Simulation summary

According to r2SCAN, ScHS (No. 187) has an electron mass (in the ab plane) of 0.66 m_e and an electron mass (along c) of 2.8 m_e.